## 3C-SiC in No. 216, beryllium incorporated on the carbon sublattice, charge q = 0, 2S = 2
PBEsol (partly with r2SCAN force constants) + T-matrix results
remark: not checked against measurements; leaves out scattering by the defect's spin or reorientation; from a small supercell, whose images affect the defect strongly
first (lowest) phonon-scattering resonance frequency, from phase shifts, whether sharp or broad: 3.8 THz